compound  space group  system  theory  remark  result
Ti$_{3}$NbN$_{4}$  P4/mmm, no. 123  -  PBEsol  -  density of states within about 0.2 eV of the Fermi energy 0.418 states/eV per atom
SnZnSe$_{2}$  R3m, no. 160  free-standing 2D crystal, 1-layer  LDA  doubtful  ionisation energy 5.6 eV